DFT results

| Crystal | Space group | System | Theory | Remark | Result | measured |
|---|---|---|---|---|---|---|
| BaCuZn3 | #221 | - | GGA-PBEsol | - | lowest optical phonon at the zone centre (negative if imaginary) -42.41 cm⁻¹ | - |
| CaTiCl6 | #148 | - | SevenNet-l3i5 (machine-learned potential) | - | lowest optical phonon at the zone centre (negative if imaginary) 73.42 cm⁻¹ | - |
| CH4N2Se | #26 | +5.4% shear strain between [100] and [001] | r2SCAN+D3(BJ) | - | mean electron effective mass 2.12 electron masses | - |
| Ga3Al5PAs7 | #160 | at 4.5 GPa | MVS | - | mean electron effective mass 0.33 electron masses | - |
| KIBr6 | #2 | - | GGA-PBEsol | - | mean electron effective mass 0.75 electron masses | - |
| Mg4HgPbSe4Te2 | #8 | +3% biaxial strain in the (010) plane | r2SCAN meta-GGA | - | calculated smallest direct gap 1.565 eV | - |
| VCrPt6 | #187 | - | GGA-PBEsol | - | formation energy -0.31 eV per atom | - |
| SrCa7Ni4 | P1 | +1.5% biaxial strain in the (100) plane | r2SCAN meta-GGA | - | calculated band gap 0.00 eV | - |
| Mg2LaTaO6 | #148 | +3% uniaxial strain along [11-20] | r2SCAN+rVV10 | - | mean electron effective mass 0.96 electron masses | - |
| BaTaO3 | Pm-3m | - | TM | - | density of states within about 0.2 eV of the Fermi level 0.240 states/eV per atom | - |
| silver gallium sulfide (AgGaS2) | #166 | - | HSE06 hybrid DFT | - | calculated smallest direct gap 2.323 eV; hole mass (harmonic mean over directions) 0.559 m_e | AgGaS2 (chalcopyrite, I-42d): band gap = 2.7 eV (298 K) |
| SnSiS2Se2 | #12 | - | DFT-LDA | doubtful: it includes the strain energy of another functional's geometry | formation energy -0.47 eV per atom | - |
| Pb3Cd3SeTe5 | #8 | - | MACE-MPA-0 (machine-learned potential) | - | lowest optical phonon at the zone centre (negative if imaginary) 22.61 cm⁻¹ | - |
| Ba2CoB2O6 | #166 | +1.2% biaxial strain in the (0001) plane | r2SCAN meta-GGA | doubtful: the average over energy may be far from the value at the Fermi level itself, and can even change the other way | density of states within about 0.4 eV of the Fermi level 0.251 states/eV per atom | - |
| In3AlAs2Sb2 | #115 | +1.2% uniaxial strain along [100] | BEEF-vdW | - | calculated band gap 0.00 eV | - |
| MnFeCo3PtNi2 | #10 | +3.6% biaxial strain in the (001) plane | r2SCAN meta-GGA | - | net magnetic moment 1.74 μB per atom | - |